At the PBEsol level, TiCsO6Br (space group P312) shows a volume of 16.3 Å³/atom.

According to PBEsol, Pd3Cu (space group I4/mmm) has a volume of 13.8 Å³/atom.

According to r2SCAN-L, GaAuPd4P (space group P4/mmm) has a volume of 15.6 Å³/atom.

According to HSE06, BaSr3Ni4Si4 (space group I4mm) (+1.5% biaxial strain in the (100) plane) has a calculated band gap of 0.00 eV.